Hg2Ge2PAs3 (C2), +1% biaxial strain in the (001) plane by PET-OMat-S (machine-learned potential) -> volume 26.1 Å³/atom
TiVCr (Imma) by OFR2 -> density of states within about 0.2 eV of the Fermi level 0.970 states/eV per atom